Simulation summary

## hexagonal BiGaFe6 (P-6m2, hexagonal)
PBEsol results
average DOS within approximately ±0.4 eV of the Fermi level: 0.783 states/eV per atom
spin polarization P close to the Fermi level: -18.22 %
largest atomic spin magnetic moment: 2.271 μB